First-principles data

trigonal NbBS (space group P-3m1, #164)
functional: r2SCAN+rVV10
density of states at the Fermi level: 0.20 per eV per atom